First-principles data

Ba2RuCoO6 (barium ruthenium cobalt oxide) (P3m1, No. 156) / PBE+U / magnetic moment: 0.36 μB/atom
zinc-blende MgO, same cell size and shape as ZnO / PBEsol+U / VRH Poisson's ratio: 0.332 / vL (polycrystal): 8.038 km s⁻¹ / shear sound speed (polycrystalline): 4.032 km s⁻¹ / elastic Debye temperature θD: 589.0 K; vs experiment: unstrained MgO (Fm-3m): transverse speed of sound 6.041 km/s; unstrained MgO (cubic, Fm-3m): Poisson's ratio 0.18, Debye temperature 950 K (single crystal); unstrained MgO (periclase, Fm-3m): longitudinal speed of sound 9.68 km/s (298 K, isotropic average from elastic moduli)
SnGeBi4Te8 (C2/m, No. 12), -2.25% biaxial strain parallel to (001), zero out-of-plane strain / GGA-PBEsol / electronic DOS in a window of about ±0.4 eV centered on the Fermi energy: 0.440 states/eV per atom
GeSi3O8 (C2/m), on the lattice of SnSi3O8 / HSE06@PBE / theoretical direct band gap: 4.335 eV
Se (P3121, No. 152), +1.5% uniaxial strain parallel to [0001] / DFT-LDA (remark: doubtful: the gap is so narrow that the bands may be inverted) / reciprocal of the direction-averaged inverse hole effective mass: 0.165 mₑ; vs experiment: unstrained Se (trigonal, P3121): hole mass 1.4 m_e (density-of-states)
WSSe, 2D sheet, uniaxial strain εyy = +1%, y in-plane and ⊥ shortest lattice vector / GGA-PBEsol / lateral strain ε_lat (in-plane): -0.178 %
AlN (aluminum nitride) (Fm-3m, No. 225), 1.5 GPa / r²SCAN / me*: 0.39 mₑ
ordered Hf0.5Ti0.5O2 (Pnc2, No. 30), -1.2% equibiaxial strain in (001) / GGA-PBEsol / me*: 2.55 mₑ